At the r²SCAN+rVV10 level, BaInBi in P3m1, #156 shows a magnetization M of 0.00 Bohr magnetons per atom.

According to r²SCAN+rVV10, Pb3Te2Br2 in R-3m has a magnetization M of 0.00 Bohr magnetons per atom.

At the r²SCAN+rVV10 level, Cu3SbTe4 in I-42m, #121 shows a ρ of 6.22 g/cm³, a ΔE vs. competing phases of 26 meV/atom, a cohesive energy of 3.20 eV atom⁻¹ and a Fermi-level density of states of 0.26 per eV per atom.

According to HSE06, Bi3Ge6WO18 in P1, #1 has a calculated smallest valence-to-conduction band separation at the same k-point of 2.83 eV.